formula & space group & functional & bulk modulus [GPa] \\
\hline
N2 Te1 Zr2 & Immm & r²SCAN & 117 \\
Au2 Bi1 Pd9 & P4/mmm & r²SCAN & 165 \\